With r2SCAN, we obtain for ScB3O6 [C2, monoclinic] a mass per unit volume of 2.51 g/cm3, an energy above the lowest-energy combination of other phases of 42 meV/atom and an E_coh of 6.84 eV atom⁻¹.

Calculations on Mn2O3 [C2/c, monoclinic] with r2SCAN+U yield a mass per unit volume of 5.09 g/cm3. In the lab, Mn2O3 (bixbyite, Tl2O3 type, Ia-3) shows a density of 5.032 g/cm³ (298 K, X-ray density).

Calculations on SnIF [P4/nmm, tetragonal] with r2SCAN+rVV10 yield a mass per unit volume of 5.78 g/cm3, an energy above the lowest-energy combination of other phases of 55 meV/atom and an E_coh of 3.37 eV atom⁻¹.

Calculations on Tl2SiTe3 [P-1] with r2SCAN yield a mass per unit volume of 6.46 g/cm3, an energy above the lowest-energy combination of other phases of 7 meV/atom and an E_coh of 2.88 eV atom⁻¹.

Calculations on BaCaSn [P63/mmc, hexagonal] with r2SCAN yield a mass per unit volume of 4.40 g/cm3, an energy above the lowest-energy combination of other phases of 94 meV/atom, an E_coh of 3.19 eV atom⁻¹ and a N(E_F) of 0.08 per eV per atom.

With r2SCAN+U, we obtain for NiIn2GaO6 [Amm2, orthorhombic] a mass per unit volume of 6.63 g/cm3.

Calculations on Ba2InO2N [Cmc21, orthorhombic] with r2SCAN+rVV10 yield a mass per unit volume of 6.54 g/cm3, an energy above the lowest-energy combination of other phases of 84 meV/atom and an E_coh of 4.79 eV atom⁻¹.

With r2SCAN, we obtain for Ta3Pb [Pm-3n] a mass per unit volume of 16.35 g/cm3, an energy above the lowest-energy combination of other phases of 213 meV/atom, an E_coh of 6.46 eV atom⁻¹ and a N(E_F) of 1.01 per eV per atom.

Calculations on LiHfZrN3 [R-3m] with r2SCAN yield a mass per unit volume of 7.78 g/cm3.

Calculations on Ba2UO2(PO4)2 [C2/m, monoclinic] with PBE yield a mass per unit volume of 4.98 g/cm3, an energy above the lowest-energy combination of other phases of 7 meV/atom and an E_coh of 6.08 eV atom⁻¹.

Calculations on SrZrO3 [Pnma, orthorhombic] with PBE yield a mass per unit volume of 5.33 g/cm3, an energy above the lowest-energy combination of other phases of -34 meV/atom and an E_coh of 6.72 eV atom⁻¹. In experiments on it, the density is 5.48 g/cm³.

With r2SCAN+U, we obtain for CsV2F7 [P2/c, monoclinic] a mass per unit volume of 3.96 g/cm3 and an energy above the lowest-energy combination of other phases of 2 meV/atom.

Calculations on NaCuSc2S4 [R3m] with r2SCAN yield a mass per unit volume of 3.31 g/cm3, an energy above the lowest-energy combination of other phases of 8 meV/atom and an E_coh of 4.85 eV atom⁻¹.

With r2SCAN, we obtain for KCuCrF6 [I-4m2] a mass per unit volume of 3.64 g/cm3 and an E_coh of 4.18 eV atom⁻¹.

With r2SCAN, we obtain for tetragonal CoSe [P4/nmm] a mass per unit volume of 5.92 g/cm3, an energy above the lowest-energy combination of other phases of 94 meV/atom and an E_coh of 3.84 eV atom⁻¹. In experiments on CoSe (NiAs type, P63/mmc), the density is 7.65 g/cm³. In experiments on CoSe (P63/mmc), the cohesive energy is 721 kJ/mol (heats of formation).

Calculations on MnCoH [P4/mmm, tetragonal] with PBE yield a mass per unit volume of 7.72 g/cm3, an energy above the lowest-energy combination of other phases of 49 meV/atom, an E_coh of 3.71 eV atom⁻¹ and a N(E_F) of 0.58 per eV per atom.